Calculated properties

## MnCu<sub>4</sub>Au<sub>5</sub> (P4/mmm)
DFT-r2SCAN results
interband ε<sub>2</sub> averaged over 800–2500 nm: 20